Calculated properties

[HSE06] GaPdCoTi in F4̄3m, No. 216: computed band gap = 0.00 eV
[r²SCAN] CeSe₂O₆ in P2₁/c, No. 14: mean Bader charge (Ce) = 2.51 e, mean Bader charge (Se) = 2.13 e, mean Bader charge (O) = -1.13 e
[r2SCAN+rVV10] Cs4AgIBr2 in P2/m: electrons per atom (filled shells, Cs 5p) = 6.0, band centre from the valence band top (filled shells, Cs 5p) = -8.72 eV, electrons per atom (filled shells, Ag 4d) = 10, band centre from the valence band top (filled shells, Ag 4d) = -2.79 eV, electrons per atom (filled shells, I 5p) = 5.8, band centre from the valence band top (filled shells, I 5p) = -2.21 eV
[r²SCAN] Sn₃GaRh in C2/m, No. 12: states at the Fermi level = 0.34 per eV per atom
[r2SCAN+U+rVV10] NpCu₂Cl₆ in P2₁/c, No. 14: magnetisation = 0.16 T
[r²SCAN] SrI2-type CaCl₂: electron mass (along b) = 1.7 m_e, electron mass (along c) = 1.9 m_e, electron mass (along a) = 6.7 m_e
[r²SCAN] CeSeS in Immm: field gradient Vzz (Se) = 41.3 ×10²¹ V/m², field gradient's asymmetry (Se) = 0.09, field gradient Vzz (S) = -1.08 ×10²¹ V/m², field gradient's asymmetry (S) = 0.57, quadrupole coupling size (S) = 1.81 MHz, highest NQR line (S) = 0.951 MHz
[r2SCAN+rVV10] Sb₂Se₂S in R3̄m, No. 166: electron density of states mass = 0.13 m_e, effective density of conduction states at 300 K = 1.1e+18 per cm³, distance to the next conduction band = 0.80 eV, hole mass = 0.19 m_e, hole density of states mass = 0.17 m_e, effective density of valence states at 300 K = 1.8e+18 per cm³